First-principles data

BiCr2O5 [P2_1/c] by DFT-HSE06 → calculated least direct gap 2.42 eV
CaF2 [P42/mnm] by DFT-r2SCAN → formation energy -4.16 eV per atom [lab value: CaF2 (fluorite, Fm-3m): formation enthalpy = -1219.6 kJ/mol (298 K)]
Cr2Si [P42/mmc] by DFT-r2SCAN → density 6.22 g/cm³, energy above competing phases 87 meV/atom, cohesive energy 3.99 eV/atom, states at Fermi level 0.58 per eV per atom
(011) ZnPt3O4 surface [Cmmm] by DFT-r2SCAN → work function 5.78 eV
Ba2SnTe3 [P-3m1] by DFT-r2SCAN → shear modulus 19 GPa, Young's modulus 48 GPa
WN2 [P2_1/c], no spin by DFT-r2SCAN → formation energy -0.34 eV per atom
Cs2Au2HgBi2 [C2/m] by DFT-HSE06 → calculated band gap 1.76 eV
V2Ru3Si [P-3m1] by DFT-r2SCAN → largest atomic moment 0.70 μB, magnetisation 0.00 T, size of the spin polarisation at Fermi level 0.00 %, lead of parallel spins over the best other order -18 meV per magnetic atom